Calculated properties

Co3Rh (Pm-3m), (3 1 1) surface, 6.5 Å thin film | DFT (PBEsol) | net magnetic moment 1.59 μB per atom
2H-vanadium disulfide, 2D slab, 2-layer-thick film | r²SCAN+rVV10 | net magnetic moment 0.33 μB per atom
Au2Ti (I4/mmm) | HSE06 hybrid DFT | net magnetic moment 0.26 μB per atom
Al4Pt2Ti (R-3m), (0001) surface, 13.8 Å thin film | MVS | net magnetic moment 0.13 μB per atom